At the r²SCAN+rVV10 level, monoclinic Tl₂PbTcBr₈ (P2/m, #10) shows an EFG V_zz (Tl) of 10.7 ×10²¹ V/m², a (V_xx − V_yy)/V_zz at the Tl site of 0.20, an EFG V_zz (Pb) of 17.9 ×10²¹ V/m², a (V_xx − V_yy)/V_zz at the Pb site of 0.61, an EFG V_zz (Tc) of -4.60 ×10²¹ V/m² and a (V_xx − V_yy)/V_zz at the Tc site of 0.13. According to r²SCAN, tetragonal ScHf₂Ga₉ (P4/mmm, #123) has a smallest gallium–gallium separation d_min of 2.87 angstrom, a nearest-neighbour bond length d(Hf–Ga) of 2.87 angstrom and a nearest-neighbour bond length d(Sc–Ga) of 2.87 angstrom. At the r²SCAN level, Mo2Co3Rh3 (Amm2) shows a mean atoms-in-molecules (AIM) charge on Mo of 0.84 e, a mean atoms-in-molecules (AIM) charge on Co of -0.02 e and a mean atoms-in-molecules (AIM) charge on Rh of -0.54 e. At the r²SCAN+rVV10 level, Sn2OBr2 (C2/m) shows a conduction-band effective mass of 0.42 m_e. At the r²SCAN+rVV10 shifted to the HSE06 gap level, triclinic C₂₈H₃₀N₄O₁₄S₂ (P1̄, #2) shows a zero-frequency electronic refractive index of 1.73, an ε_∞ of 3.00, a real part of the complex refractive index at 589 nm of 1.77, a Δn (long-wavelength limit) of 0.274, a 589 nm birefringence of 0.311 and an Abbe number of 24. According to r²SCAN, monoclinic Ba₆PdAg₃ (P2₁/c, #14) has a mean atoms-in-molecules (AIM) charge on Ba of 1.02 e, a mean atoms-in-molecules (AIM) charge on Pd of -1.68 e and a mean atoms-in-molecules (AIM) charge on Ag of -1.47 e. According to r²SCAN, TaNb14Al (P4/mmm) has a (ρλ)_max (worst transport axis) of 7.06 ×10⁻¹⁶ Ω m². According to r²SCAN, orthorhombic Sc₆IrGa₅ (Cmmm, #65) has a volume-normalised absorption cross-section of a small spherical particle in water over 400–700 nm of 14 μm²/μm³ and a volume-normalised absorption cross-section of a small spherical particle in water over 700–1350 nm of 3.7 μm²/μm³. According to r²SCAN+rVV10, rhombohedral RbYPo₂ (R3̄m, #166) has a nearest-neighbour bond length d(Y–Po) of 3.18 angstrom and a nearest-neighbour bond length d(Rb–Po) of 3.67 angstrom. According to r²SCAN, tetragonal Sr₃Sn₂O₇ (I4/mmm, #139) has a n(Sn 5s) per atom summed over filled states of 0.6, a centroid of the occupied Sn 5s PDOS (E_VBM = 0) of -6.62 eV, a n(Sn 5p) per atom summed over filled states of 0.9, a centroid of the occupied Sn 5p PDOS (E_VBM = 0) of -3.78 eV, a n(O 2p) per atom summed over filled states of 5.2 and a centroid of the occupied O 2p PDOS (E_VBM = 0) of -1.71 eV. According to r²SCAN+rVV10, tetragonal La₂ScSb₂ (P4/mbm, #127) has a mean atoms-in-molecules (AIM) charge on La of 1.30 e, a mean atoms-in-molecules (AIM) charge on Sc of 0.87 e and a mean atoms-in-molecules (AIM) charge on Sb of -1.74 e. According to HSE06, tetragonal GeO₂ (I4̄m2, #119) has a computed band gap E_g of 5.74 eV. Experimentally, GeO2 (rutile, P42/mnm) has a band gap of 4.68 eV.